Calculated properties

| compound | space group | system | theory | remark | result |
|---|---|---|---|---|---|
| interstitial H atom close to the interface of HfO2/SiO2 with Si0.75Ge0.25(001) pseudomorphically strained to Si | - | interface 4: Si0.75Ge0.25(001)/SiO2, lower Si0.75Ge0.25 face, 6.6 Å into Si0.75Ge0.25, coordination: 2 Si (q = +1), 1 Si (q = -1) | HISS | one site in one model; a metastable level in HSE06; the same calculation in HSE06 missed its lab check | ε(+1/0) − E_VBM, Si0.75Ge0.25 0.92 eV; ε(0/-1) − E_VBM, Si0.75Ge0.25 0.58 eV |
| the aqueous cleavage of the Sn-O bond of Sn(OH)3-OSn(OH)2CH3 (a cluster model of a tin-oxo resist) by HF with H3O⁺ | - | 3 further explicit waters, etchant at 1 mol/L, its parts already together, a path on which the metal first binds the new group | ωB97M-V/SMD//B3LYP-D4 | this method missed its lab check; the change with temperature is unreliable; the metal has fewer neighbors than in many solids, so may react far more easily than its film; the metal may hold too few waters; ωB97M-V's barriers on metals are below measured ones; forms with a further bridge, which can be much lower, were left out | free energy of activation ΔG_act (80 °C, max. rise from reactants or any prior minimum) 46.3 kJ/mol; per-bond log10 TST rate (rate in s⁻¹) for 1 M preassociated etchant at T = 80 °C 6.0 |
| a-Al2O3 with OH coverage of 7.2 nm⁻² | - | surface Al atom (bonded to 5 O, and to O of the adsorbate; 2.0 Å below the adsorbate-free surface's top heavy atom) beside intact adsorbed butanal, adsorbed at a surface density of 0.90 × 10¹⁴ per cm² | r2SCAN on r2SCAN+rVV10 geometries | one small patch, and a learned potential made the glass; the surface is metastable, as it has a lower form | ground-state QTAIM charge of Al 2.52 e; Bader atomic charge q(Al) in the core-hole final state, hole charge counted 2.98 e |
| a-SiO2 with OH coverage of 4.1 nm⁻² | - | N atom (in C11H24N3Zr; bonded to H, 2 C and Zr; donating an H bond to O) of reacted ZrCp(NMe2)3 (turned into C11H24N3Zr (with H from the slab, on O)), adsorbed at a surface density of 0.69 × 10¹⁴ per cm² | PBEsol ΔSCF on r2SCAN+rVV10 geometries | not checked against measurements; one small patch, and a learned potential made the glass; the surface is metastable, as it has a lower form; other products may be lower | nitrogen 1s binding energy minus that of nitrogen bonded to 2 carbon atoms and one zirconium atom in gaseous ZrCp(NMe2)3 1.70 eV |
| Mo(110) (clean surface) | - | reaction SiMe2(nOct)(NMe2) → SiMe2(nOct)* + NMe2* (SiMe2(nOct)(NMe2) = (dimethylamino)dimethyl(octyl)silane), 1.54 nm² supercell, gas pressure 10 Pa | transition-state theory on rev-vdW-DF2//r2SCAN+rVV10 | this method missed its lab check on sticking probabilities; crowded by its periodic images; with estimated vibrations | log10(k/s⁻¹) from the adsorbed state at 250 °C 6.2 |
| amorphous InGaZnO4 with a low mass density of 5.24 g cm⁻³ | - | O atom (bonded to 2 In and 1 Ga; 2.89 Å from the defect) at an O vacancy holding one H (charge +1; as H on metal; the missing O was bonded to 2 In and 1 Ga; nearest metals In at 2.0 Å, Ga at 2.0 Å, In at 2.1 Å, Ga at 3.0 Å and In at 3.5 Å) | r²SCAN | such values missed their lab check; a learned potential made the glass | electric quadrupole coupling constant C_Q of the O-17 nucleus 4.95 MHz; asymmetry η_Q of the quadrupole coupling tensor 0.20 |
| monoclinic HfO2 | P2_1/c | Au interstitial (Au(i)), net magnetization 1 μB (q = +2), 0 μB (q = +1) | HISS | one charge is never the lowest (negative U); such values missed their lab check | E(q = +2, R_eq of q = +1) − E(q = +2, R_eq of q = +2) 1.98 eV; E(q = +1, R_eq of q = +2) − E(q = +1, R_eq of q = +1) 1.86 eV |
| non-crystalline In–Ga–Zn oxide with [In]:[Ga]:[Zn] = 2:1:1 | - | O atom (bonded to 3 In and 1 Zn; 3.24 Å from the defect) at interstitial H (charge -1; as a hydroxyl; nearest metals Ga at 2.4 Å, In at 2.5 Å, In at 2.6 Å, Zn at 2.7 Å and In at 3.0 Å) | r²SCAN | not checked against measurements; a learned potential made the glass; it may ionize in a larger cell; metals trap two of the electrons, and in HSE06 such forms are almost never as stable as charge +1; without the cell's charged background, about 0.2 eV higher per unit of positive charge; with the core hole its sign may differ | O 1s XPS binding energy shift (initial-state approximation) referenced to the mean of all O sites in the defect-free film -0.09 eV; initial-state O 1s core-level shift (CLS) from the same atom's binding energy in the pristine structure -0.29 eV |